Calculated properties

According to r²SCAN, Ti6Si2B (P-62m) has an energy of formation of -0.70 eV/atom. According to rev-vdW-DF2, TaTe3 (Cmcm, #63) has an energy of formation of -0.28 eV/atom. According to r²SCAN+rVV10, Ga2GeTe (I-42d, #122) has an energy of formation of -0.23 eV/atom. According to r²SCAN+rVV10, zircon ScVO4 has an energy of formation of -3.18 eV/atom. According to r²SCAN, Sc2CuSe (Cmcm, #63) has an energy of formation of -1.03 eV/atom. According to r²SCAN, Ti3Zn (Pm-3m, #221) has an energy of formation of -0.11 eV/atom. According to HSE06+D3, Sb2Se2S (Pnma, #62) has an energy of formation of -0.29 eV/atom. According to r²SCAN+rVV10, LiTiO2 (I41/amd, #141) has an energy of formation of -2.92 eV/atom.